Simulation summary

* monoclinic H1 Mo1 O5 W1 (Cm), small pair separation: GGA-PBE minimum distance between the two hydrogen atoms 2.474 Å